Computed values

With v2-sregTM, we obtain for a neutral As vacancy in B₆N₃P₂As (space group P3m1, trigonal) (48-atom supercell) a density of electronic states g(E) within roughly 0.4 eV on either side of the Fermi level of 0.081 states/eV per atom.

Calculations on Al substituting for Ge (site 5 of 8) in Sn3Ge8Si3 (space group Cm) (1 in 16) with LDA yield a density of electronic states g(E) within roughly 0.4 eV on either side of the Fermi level of 0.135 states/eV per atom.

With PBEsol, we obtain for MoRuAl4 (space group Cmmm) an atomic volume of 14 Å³ per atom.

Calculations on a N atom occupying a S lattice site in KScS₂ (space group R3̄m, rhombohedral) (3.12% N-doped) with r²SCAN yield a length of lattice vector a of 3.809 Å, a unit-cell parameter c of 21.80 Å, an average distance from the dopant site to its 3 nearest neighbors of 2.068 Å and a relative variation of the volume per atom of -0.776 %.

Calculations on Pb2Sn2TeSe3 (space group Cm) with evGW0@r²SCAN yield a calculated band-gap energy of 0.8 eV.

Calculations on the (100) face of Cs₂NiCl₅ (space group I4mm, tetragonal) (film 14.4 angstroms in thickness) with r²SCAN yield a CBM depth below vacuum of 5.9 eV.

With r²SCAN, we obtain for Pd substituting for Ni in Ca2NiN2 (space group I4/mmm) (1 in 6) a maximum site-projected spin moment of 1.133 Bohr magnetons.

Calculations on the (100) face of NaNpCO₅ (space group Pmn2₁, orthorhombic) (film 4.9 angstroms in thickness) with HSEsol yield a CBM depth below vacuum of 2.0 eV.

With r²SCAN, we obtain for Cd substituting for Sc (14-fold site) in Mg4Sc3Ag (space group P4/mmm) (1 in 12) a density of electronic states g(E) within roughly 0.4 eV on either side of the Fermi level of 0.729 states/eV per atom.

Calculations on the (110) face of SrCaGe (space group F4̄3m, cubic) (film 7.8 angstroms in thickness) with PBEsol (remark: doubtful) yield a work function Φ of 3.2 eV.

With PBEsol, we obtain for a neutral Ag vacancy (next to 5 Ag, 5 Al and 2 Y) in YAg₇Al₅ (space group C2, monoclinic) (26-atom supercell) a density of electronic states g(E) within roughly 0.4 eV on either side of the Fermi level of 0.330 states/eV per atom.

With HSE06+D3, we obtain for La₂SnI₂ (space group P3̄m1, trigonal) a calculated band-gap energy of 0.5 eV.

Calculations on a Sc atom occupying a Ti lattice site in TiNbGe (space group P4/nmm, tetragonal) (1-in-8 replacement) with r²SCAN yield an energy of substitution of 0.7 eV.

Calculations on the (001) surface of Y2InN (space group Cmcm) (4.8 Å film) with PBEsol yield a calculated band-gap energy of 0.0 eV.

Calculations on Mg₂Cd₂S₂TeSe (space group P4/mmm, tetragonal) with r²SCAN yield a length of lattice vector a of 3.972 Å, a unit-cell parameter c of 5.611 Å, a crystal density of 5.103 g/cm³, a mean nearest-neighbour distance of 2.805 Å, an avg. distance from Se to its 6 NNs of 2.808 Å and an avg. distance from Te to its 6 NNs of 2.808 Å.

Calculations on Rh₂AsBi (space group P2₁/c, monoclinic) with WC (remark: doubtful: it includes the strain energy of another functional's geometry) yield a ΔEf of -0.3 eV/atom.

Calculations on a neutral B vacancy (next to 2 B and 8 Fe) in MnFe₆CoB₄ (space group Cmm2, orthorhombic) (36-atom supercell) with PBEsol yield a density of electronic states g(E) within roughly 0.4 eV on either side of the Fermi level of 0.996 states/eV per atom, a spin polarization near the Fermi level of 8.39 %, a net magnetic moment of the simulation cell (spin only) of 34.14 Bohr magnetons and a maximum site-projected spin moment of 1.972 Bohr magnetons.

Calculations on a neutral Si-on-Au antisite in Y₂Ir₃AuSi₄ (space group C222, orthorhombic) (supercell size: 40 atoms, reference: pure elements) with PBEsol yield a formation energy E_f of 0.2 eV.

Calculations on ScHfPd₄Pt₂ (space group P4̄m2, tetragonal) with MS0 yield a density of electronic states g(E) within roughly 0.4 eV on either side of the Fermi level of 0.495 states/eV per atom.

With PET-OMAD-S+D3(BJ) (machine-learned potential), we obtain for Rb₂Cd₂SSe₂ (space group C2/m, monoclinic) a frequency of the lowest Γ-point optical mode (negative values denote imaginary frequencies) of 32.69 cm-1.

With r²SCAN+SOC, we obtain for an Al atom occupying a Zn lattice site (site 3 of 6) in Mg₂Zn₆S₅Se₃ (space group P3m1, trigonal) (1-in-18 replacement) (remark: doubtful: it includes the strain energy of another functional's geometry) an energy of substitution of 1.3 eV.

Calculations on TiCoSi (space group P6̄2m, hexagonal) with r²SCAN yield an atomic volume of 13 Å³ per atom.

With r²SCAN, we obtain for the (100) surface of Pd3In (space group Pmmn) (4.6 Å film) a mean nearest-neighbour distance of 2.757 Å, a slab thickness d between the centres of the outermost atoms of 2.313 Å and a minimum distance between any two atoms of 2.747 Å.

Calculations on Ti₃AgCu₄ (space group Pmm2, orthorhombic) with v2-sregTM yield a density of electronic states g(E) within roughly 0.4 eV on either side of the Fermi level of 0.803 states/eV per atom.